First-principles data

## LaYO3 (space group R-3), (10-11) surface, 9.8 Å film
PBEsol results
ionization potential: 4.1 eV

## IrMnTaTi (space group #216)
SevenNet-l3i5 (machine-learned potential) results
volume: 15 Å³ per atom